Task: estimate the r2SCAN-D4/SMD//B3LYP-D4 with 12 explicit outer waters result for the acid dissociation [La(H3SiO4)(H2O)7]²⁺ ⇌ [La(H3SiO4)(OH)(H2O)6]⁺ + H⁺ in water (ligand, in any protonation state: silicate) (remark: the same calculation in ωB97M-V/SMD missed its lab check; the method's mean absolute error on like measurements is 2.6 log units).
Answer: pK_a at 25 °C 6.3

Q: What does PBE0-D3(BJ)/SMD//B3LYP-D4 with no outer waters and a literature proton hydration energy give for the aqueous ionization of [Sn(H3SiO4)(H2O)4]⁺ to [Sn(H3SiO4)(OH)(H2O)2] and H⁺ accompanied by H2O loss (ligand, in any protonation state: silicate) (remark: the same calculation in ωB97M-V/SMD missed its lab check; the method's mean absolute error on like measurements is 4.1 log units)?
A: The pK_a at 25 °C is 1.9.

Q: What does r2SCAN-D4/SMD//B3LYP-D4 with no outer waters and a literature proton hydration energy give for the reaction [Fe(C10H13N2O8)(H2O)](aq) ⇌ [Fe(C10H12N2O8)(H2O)]⁻(aq) + H⁺(aq) (ligand, in any protonation state: ethylenediaminetetraacetate) (remark: the same calculation in ωB97M-V/SMD missed its lab check; the method's mean absolute error on like measurements is 4.0 log units)?
A: The pK_a at 25 °C is -2.9.

Q: What does LC-ωPBE-D3(BJ)/SMD//B3LYP-D4 with no outer waters and a literature proton hydration energy give for the aqueous equilibrium [Ru(C2H7NO)2(H2O)2]³⁺ ⇌ [Ru(C2H6NO)(C2H7NO)(H2O)2]²⁺ + H⁺ (ligand, in any protonation state: ethanolamine) (remark: the same calculation in ωB97M-V/SMD missed its lab check; the method's mean absolute error on like measurements is 4.1 log units)?
A: The pK_a at 25 °C is -2.9.

Task: estimate the PBE0-D3(BJ)/SMD//B3LYP-D4 with no outer waters and a literature proton hydration energy result for the reaction [Ti(C6H4O2)2(H2O)2](aq) ⇌ [Ti(C6H4O2)2(OH)(H2O)]⁻(aq) + H⁺(aq) (ligand, in any protonation state: catecholate) (remark: the same calculation in ωB97M-V/SMD missed its lab check; the method's mean absolute error on like measurements is 4.1 log units).
Answer: pK_a at 25 °C 2.4

Q: What does ωB97M-V/SMD//B3LYP-D4 with 12 explicit outer waters plus a DLPNO-CCSD(T) correction found without them give for the dissociation step [Sn(C6H5O2)(H2O)2]⁺ = [Sn(C6H4O2)(H2O)2] + H⁺ (aqueous) (ligand, in any protonation state: catecholate) (remark: the same calculation in ωB97M-V/SMD missed its lab check; the method's mean absolute error on like measurements is 1.9 log units)?
A: The pK_a at 25 °C is 1.2.